Within DFT (r2SCAN), TiNb5Ge3 in R3 is found to have an energy of formation of -0.06 eV per atom.
K2Li2MoO4 in C2/m was studied in N12, where its largest spin moment on one atom equals 1.586 μB.
NbMo2O6 in P4_2/mnm ((100) plane strained biaxially by -1.5%) was studied in PBEsol+DMFT, where its largest lasting moment of a d shell in the paramagnet equals 0.323 μB, its largest instantaneous moment of a d shell equals 1.672 μB and its mass enhancement of the quasiparticles equals 1.446.
Within hybrid DFT (HSE06), Zn4GeSb3 in Pm-3m (fixed Au4GeSb3 cell) is found to have a theoretical band gap of 0.00 eV.